Si(110), with one F on each top Si atom, etch step (*Si)SiF3 + HF(g) → *SiH + SiF4(g) (HF breaking the last Si-Si back bond; once the site has reacted with 2 F2), 1.25 nm² cell
functional: HSE06-D3(BJ)//r2SCAN+rVV10 with a CCSD(T) cluster correction
remark: r2SCAN+rVV10 missed its lab check on barriers; a higher saddle may lie on the way; a lower path may exist; may include the relief of strain in an etched pit
reverse barrier height measured from the adsorbed product state: 4.77 eV